Formula	Case	Theory	Remark	net Ir GPC at 200 °C [atoms/nm²]
thermal ALD growth of Ir on the Ir(111) substrate with an Ir(MeCp)(chd) half-cycle followed by the H$_{2}$O$_{2}$ half-cycle	doses: 10 Pa for 2 s then 100 Pa for 10 s, with 5 s purges, chd: 1,3-cyclohexadiene	a mean-field microkinetic model on rev-vdW-DF2 (worse than guessing on published processes)	this model missed its lab check; the model has no sink for the precursor's carbon, so any that stays limits growth; self-limited growth, with solid C favoured; not yet steady	0.45